Computed values

When the second transition state in the aqueous oxidation of the Si-P bond of SiH2(OH)-PH2 (a cluster model of phosphorus-doped silicon) by HO2⁻ (3 further explicit waters, etchant at 1 mol/L, multistep oxidation; at this point: P-O forms, Si-P breaks, O-O breaks and H transfer) is calculated with ωB97M-V/SMD//B3LYP-D4, the bond order (Wiberg) of the Si–P linkage to the departing fragment is 0.57, the IAO charge on the central Si atom is 1.15 e and the IAO partial charge of the leaving phosphorus atom is -0.27 e. We ran ωB97M-V/SMD//B3LYP-D4 on the first intermediate in the aqueous cleavage of the Si-P bond of SiH2(OH)-PH2 (a cluster model of phosphorus-doped silicon) by OH⁻ (3 further explicit waters, etchant at 1 mol/L, associative path; at this point: adduct) and found that its bond order (Wiberg) of the Si–P linkage to the departing fragment is 0.68, its IAO charge on the central Si atom is 1.13 e and its IAO partial charge of the leaving phosphorus atom is -0.39 e.